Calculated properties

crystal	space group	case	method	surface energy γ [J/m2]	measured
SmCu4Ag	F-43m	(100) surface plane, terminated by a half layer of Ag over 2 Cu	r²SCAN	1.43	-
PrRu2P2	I4/mmm	(101) surface, ending in P over Ru	r²SCAN	1.65	-
Sc3Mg2	P4/mmm	(101) surface plane, terminated by ScMg over ScMg and 2 Sc	r²SCAN	1.19	-
BaNb2O6	C2221	(001) surface, ending in half a plane of O over O	r²SCAN	1.29	-
manganese aluminum	Pmma	(001) surface plane, terminated by Mn over 2 Al	r²SCAN	1.57	-
EuCuO2	R-3m	(0001) surface plane, terminated by a half layer of Cu over O	r²SCAN	1.31	-
Pr2Ti2O5S2	I4/mmm	(001) surface plane, terminated by S over Pr	r²SCAN	0.33	-
Bi10Te3	R-3m	(10-113) surface plane, terminated by Bi10Te3 over Bi10Te3	r2SCAN+rVV10	0.46	-
C10H4O4Pb	P-1	(101) surface plane, terminated by O over O and C	r2SCAN+rVV10	0.22	-
La2Ni2Al	C2/c	(100) surface, ending in La over Ni	r²SCAN	0.86	-
ThAu	Cmcm	(110) surface plane, terminated by Th over Au	r²SCAN	1.35	-
Ba3Au2	R-3	(0001) surface plane, terminated by a half layer of Ba over 3 Ba	r²SCAN	0.43	-
AgCr5S8	P21/m	(001) surface, ending in Ag over 2 S	r²SCAN	0.42	-
B2 GdCu	-	(110) surface plane, terminated by GdCu over GdCu	r²SCAN	1.09	-
NaYGeO4	Pnma	(010) surface plane, terminated by a half layer of Na over O	r²SCAN	0.97	-
Ba6Ga5N	R-3c	(10-14) surface plane, terminated by Ba over Ba and 2 Ga	r²SCAN	0.52	-
Zr3AlC2 MAX phase	-	(10-10) surface plane, terminated by a half layer of ZrAl over ZrC	r²SCAN	2.38	-
Y2Hf2N3	C2/m	(100) surface plane, terminated by a half layer of N over Y	r²SCAN	2.27	-
Ag5SiO4	Pnnm	(110) surface, ending in 2 O (out of Ag2O2) over 2 Ag (out of Ag2O2) and Si	r²SCAN	0.55	-
ZrCuSiAs-type LaMnAsO	P4/nmm	(102) surface, ending in MnO over As	r²SCAN	0.81	-
Sc5Sb4Te	Immm	(001) surface, ending in half a plane of ScTe over Sb	r2SCAN+rVV10	0.91	-
cupric molybdate-III	-	(101) surface plane, terminated by O over O	r²SCAN	0.56	-
ceria (ceric oxide)	-	(110) surface plane, terminated by a half layer of CeO2 over CeO2	r²SCAN	1.10	CeO2 (Fm-3m): mean surface energy = 1.16 J/m² (surface enthalpy, anhydrous surface, averaged over facets, calorimetry on nanoparticles)
TbIrGe2	Immm	(001) surface plane, terminated by a half layer of Tb over 2 Ge	r²SCAN	1.32	-
ordered InAs0.25P0.75	P-43m	(100) surface plane, terminated by a half layer of AsP over 2 In	r2SCAN+rVV10	1.00	-
SrLaI4	C2/c	(010) surface plane, terminated by 2 I over Sr	r2SCAN+rVV10	0.22	-
CsCuUSe3	Cmcm	(010) surface, ending in Cs over 2 Se	r2SCAN+rVV10	0.41	-
rocksalt calcium monosulfide	-	(100) surface plane, terminated by CaS over CaS	r²SCAN	0.51	-
ordered Cs0.4Li0.6I	C2/m	(001) surface plane, terminated by a half layer of I over I and Li	r2SCAN+rVV10	0.24	-
TiPd3Al	Cmcm	(001) surface plane, terminated by TiPd3Al over TiPd3Al	r²SCAN	1.59	-
β-MoB	Cmcm	(010) surface, ending in Mo over B	r²SCAN	3.10	-
Hf	P6/mmm	(10-11) surface, ending in Hf over Hf and Hf	r²SCAN	2.01	-